{"compound": "RbTlSb", "space_group": "C2/m, no. 12", "method": "r2SCAN+rVV10", "solar-weighted absorptance of an optically thick sample [%]": 62, "luminous transmittance T_lum for a 10 nm thin film [%]": 32, "width of the hyperbolic frequency range [eV]": 0.00, "mean ε2 over 800–2500 nm (interband only, no Drude term)": 6.8}
{"compound": "Pa3N4Se", "space_group": "P4/mmm, no. 123", "method": "r²SCAN", "solar-weighted absorptance of an optically thick sample [%]": 69, "luminous transmittance T_lum for a 10 nm thin film [%]": 57, "width of the hyperbolic frequency range [eV]": 0.00, "mean ε2 over 800–2500 nm (interband only, no Drude term)": 2.5}
{"compound": "La4Ge3", "space_group": "I-43d", "method": "r²SCAN", "solar-weighted absorptance of an optically thick sample [%]": 52, "luminous transmittance T_lum for a 10 nm thin film [%]": 28, "mean ε2 over 800–2500 nm (interband only, no Drude term)": 25}
{"compound": "AuF", "space_group": "P2_1/m, no. 11", "method": "r2SCAN+rVV10", "solar-weighted absorptance of an optically thick sample [%]": 67, "luminous transmittance T_lum for a 10 nm thin film [%]": 50, "width of the hyperbolic frequency range [eV]": 0.00, "mean ε2 over 800–2500 nm (interband only, no Drude term)": 4.2}
{"compound": "LaCoP", "space_group": "I4_1md, no. 109", "method": "r²SCAN", "solar-weighted absorptance of an optically thick sample [%]": 53, "luminous transmittance T_lum for a 10 nm thin film [%]": 33, "width of the hyperbolic frequency range [eV]": 0.00, "mean ε2 over 800–2500 nm (interband only, no Drude term)": 20}
{"compound": "Sn6TeSe3S2", "space_group": "C2/m, no. 12", "method": "r2SCAN+rVV10", "solar-weighted absorptance of an optically thick sample [%]": 49, "luminous transmittance T_lum for a 10 nm thin film [%]": 17, "width of the hyperbolic frequency range [eV]": 0.00, "mean ε2 over 800–2500 nm (interband only, no Drude term)": 13}
{"compound": "BaAuSb", "space_group": "I4_1md, no. 109", "method": "r2SCAN+rVV10", "solar-weighted absorptance of an optically thick sample [%]": 56, "luminous transmittance T_lum for a 10 nm thin film [%]": 31, "width of the hyperbolic frequency range [eV]": 0.00, "mean ε2 over 800–2500 nm (interband only, no Drude term)": 8.1}
{"compound": "URu4B4", "space_group": "I4_1/acd, no. 142", "method": "r²SCAN", "solar-weighted absorptance of an optically thick sample [%]": 42, "luminous transmittance T_lum for a 10 nm thin film [%]": 15, "width of the hyperbolic frequency range [eV]": 0.00, "mean ε2 over 800–2500 nm (interband only, no Drude term)": 39}
{"compound": "VP3", "space_group": "Imm2, no. 44", "method": "r²SCAN", "solar-weighted absorptance of an optically thick sample [%]": 50, "luminous transmittance T_lum for a 10 nm thin film [%]": 19, "width of the hyperbolic frequency range [eV]": 0.00, "mean ε2 over 800–2500 nm (interband only, no Drude term)": 15}
{"compound": "EuCdPb", "space_group": "P6_3mc, no. 186", "method": "r²SCAN", "solar-weighted absorptance of an optically thick sample [%]": 45, "luminous transmittance T_lum for a 10 nm thin film [%]": 12, "width of the hyperbolic frequency range [eV]": 0.00, "mean ε2 over 800–2500 nm (interband only, no Drude term)": 19}
{"compound": "Sr2Pd6AlAs", "space_group": "R-3m, no. 166", "method": "r²SCAN", "solar-weighted absorptance of an optically thick sample [%]": 45, "luminous transmittance T_lum for a 10 nm thin film [%]": 29, "width of the hyperbolic frequency range [eV]": 0.00, "mean ε2 over 800–2500 nm (interband only, no Drude term)": 36}
{"compound": "Tl2BiSbS4", "space_group": "Imma, no. 74", "method": "r2SCAN+rVV10", "solar-weighted absorptance of an optically thick sample [%]": 54, "luminous transmittance T_lum for a 10 nm thin film [%]": 22, "width of the hyperbolic frequency range [eV]": 0.00, "mean ε2 over 800–2500 nm (interband only, no Drude term)": 4.4}
{"compound": "ZnP", "space_group": "P-1, no. 2", "method": "r²SCAN", "solar-weighted absorptance of an optically thick sample [%]": 64, "luminous transmittance T_lum for a 10 nm thin film [%]": 41, "width of the hyperbolic frequency range [eV]": 0.00, "mean ε2 over 800–2500 nm (interband only, no Drude term)": 2.8}
{"compound": "Ca2Zn2GeSi", "space_group": "P-6m2, no. 187", "method": "r²SCAN", "solar-weighted absorptance of an optically thick sample [%]": 49, "luminous transmittance T_lum for a 10 nm thin film [%]": 16, "width of the hyperbolic frequency range [eV]": 0.00, "mean ε2 over 800–2500 nm (interband only, no Drude term)": 10}
{"compound": "Y4C2TeSe", "space_group": "P-6m2", "method": "r²SCAN", "solar-weighted absorptance of an optically thick sample [%]": 67, "luminous transmittance T_lum for a 10 nm thin film [%]": 42, "width of the hyperbolic frequency range [eV]": 0.00, "mean ε2 over 800–2500 nm (interband only, no Drude term)": 4.4}
{"compound": "Sr2ZnReO6", "space_group": "I4/m, no. 87", "method": "r²SCAN", "solar-weighted absorptance of an optically thick sample [%]": 83, "luminous transmittance T_lum for a 10 nm thin film [%]": 92, "mean ε2 over 800–2500 nm (interband only, no Drude term)": 0.88}